First-principles data

Al3Ti2Hf2 (space group P6/mmm, No. 191) by DFT (r2SCAN) => ρ(300 K) 24 μΩ cm
Al3Ru2Mg (space group P4/mmm, No. 123) by DFT (r2SCAN) => ρ(300 K) 8 μΩ cm
Ag5Sr (space group F-43m, No. 216) by DFT (PBEsol) => ρ(300 K) 17 μΩ cm
NbPt3 (space group P4/mmm), on the lattice of MoPt3 by DFT (r2SCAN) => ρ(300 K) 10 μΩ cm
CuRh2Hf (space group P4/mmm, No. 123) by DFT (r2SCAN) => ρ(300 K) 22 μΩ cm
Al2CoIr (space group Fm-3m, No. 225) by DFT (PBEsol) => ρ(300 K) 5 μΩ cm
CaAuCuSi2 (space group I-4m2) by DFT (PBEsol) => ρ(300 K) 10 μΩ cm
Ti4GaC2As (space group P-6m2) by DFT (PBEsol) => ρ(300 K) 41 μΩ cm